When barium palladium arsenide (BaPd2As2) in C2/m, monoclinic (under an applied pressure of 3 GPa) is calculated with LAK (remark: doubtful: it includes the strain energy of another functional's geometry), the ΔH relative to I4/mmm is -17.04 meV per atom.

When InS in Fm-3m (at 1.5 GPa) is calculated with MACE-MPA-0 (machine-learned potential), the ΔH relative to I4/mmm is 69.65 meV per atom.

We ran LDA on HgI in F-43m (at 0.5 GPa) (remark: doubtful: it includes the strain energy of another functional's geometry) and found that its ΔH relative to I4/mmm is 391.9 meV per atom.